Simulation summary

formula, space group, system, functional, surface energy [J/m2]
PdPtIn2(11-20), "P-3m1, no. 164", -, r2SCAN, 1.1
thallium(I) tungstate(010), "P2_12_12_1, no. 19", -, r2SCAN+rVV10, 0.3
Nb3Si5As(201), "C2, no. 5", -, r2SCAN+rVV10, 2.0
CoScO3 perovskite(121), -, no spin, r2SCAN, 1.8
tetragonal CsAuI3 perovskite, I4/mmm, (213) surface, r2SCAN+rVV10, 0.2
TiVO4(001), "C2/m, no. 12", -, r2SCAN+U+rVV10, 0.8
Sc(SH)S, R3m, (01-15) surface, r2SCAN, 0.4
AgMg2AlS4(102), "I-4, no. 82", -, r2SCAN, 0.6